First-principles data

* the reaction Ru(acac)2(CO)2* → Ru(acac)2(CO)* + CO* on Ru(0001) precovered with 5.0 CH3 per nm², 1.59 nm² cell, acac: acetylacetonate: harmonic transition-state theory on rev-vdW-DF2 (remark: this method missed its lab check on clean surfaces' barriers; may be too fast, as any rise to the separated fragments isn't counted) log10 of the forward rate constant in s⁻¹ at 200 °C 10.3, log10 of the forward rate constant in s⁻¹ at 300 °C 10.7, log10 of the forward rate constant in s⁻¹ at 400 °C 11.0
* N2H4* → NH2NH* + H* on Ir(111) already carrying 2.9 × 10¹⁴ CH2CHCH2/cm², 1.03 nm² cell: harmonic transition-state theory on RPBE//rev-vdW-DF2 log10 of the forward rate constant in s⁻¹ at 200 °C 4.8, log10 of the forward rate constant in s⁻¹ at 300 °C 6.1, log10 of the forward rate constant in s⁻¹ at 400 °C 7.0
* conversion of adsorbed N2O to adsorbed NO plus adsorbed nitrogen on Rh(111) covered beforehand by 1.3 hfac per nm², 1.57 nm² cell, hfac: hexafluoroacetylacetonate: harmonic transition-state theory on r2SCAN+rVV10//rev-vdW-DF2 (remark: the same calculation in rev-vdW-DF2 missed its lab check on clean surfaces' barriers; the slab's lower magnetic state isn't used) log10 of the forward rate constant in s⁻¹ at 200 °C 11.1, log10 of the forward rate constant in s⁻¹ at 300 °C 11.3, log10 of the forward rate constant in s⁻¹ at 400 °C 11.4, log10 k_b (s⁻¹ per site, unit coverages) at 300 °C -6.4, log10 of the reactive sticking probability at 300 °C, assuming no blocking by the layer -0.1
* CH3OH* → CH2OH* + H* on Mo(110) already carrying 3.6 × 10¹⁴ PF3/cm², 1.12 nm² cell: harmonic transition-state theory on rev-vdW-DF2 (remark: this method missed its lab check on clean surfaces' barriers) log10 of the forward rate constant in s⁻¹ at 200 °C 5.9, log10 of the forward rate constant in s⁻¹ at 300 °C 7.0, log10 of the forward rate constant in s⁻¹ at 400 °C 7.8, log10 k_b (s⁻¹ per site, unit coverages) at 300 °C 2.4
* AlHCl(a) → AlCl(a) + H(a) on RuAl(110)-Al/Ru: harmonic transition-state theory on rev-vdW-DF2 (remark: this method missed its lab check on barriers) log10 of the forward rate constant in s⁻¹ at 200 °C 12.3, log10 of the forward rate constant in s⁻¹ at 300 °C 12.5, log10 of the forward rate constant in s⁻¹ at 400 °C 12.6